Within r2SCAN, an O atom (neighbours Zn at 1.94 Å (which has 3 O), Zn at 2.01 Å (4 O), Zn at 2.01 Å (5 O), Zn at 2.04 Å (4 O); 3.33 Å from the defect) at interstitial H (charge -1; as H on metal; nearest metals Zn at 1.7 Å, Zn at 1.7 Å, Zn at 2.6 Å, In at 2.6 Å and In at 3.3 Å) in amorphous In-Zn oxide (In:Zn = 1:5) (remark: not checked against measurements; a learned potential made the glass; usually not the lowest form at this charge; without the cell's charged background, about 0.2 eV higher per unit of positive charge; with the core hole its sign may differ) is found to have an initial-state O 1s binding-energy shift (relative to its element's mean in the defect-free film) of 0.26 eV and an initial-state O 1s binding-energy shift (relative to the same atom without the defect) of 0.46 eV.